Computed values

r2SCAN gives the (112̄0) face of La₂AsSb (P6₃/mmc) (film thickness 6.6 Å) a calculated band-gap energy of 0.3 eV.
HSE06 gives the (010) face of zinc monoselenide (Pmmn) (film thickness 12.3 Å) a calculated band-gap energy of 2.6 eV. When bulk ZnSe (phase not stated) is measured, the band gap is 2.7 eV (300 K, direct; zincblende and wurtzite not distinguished).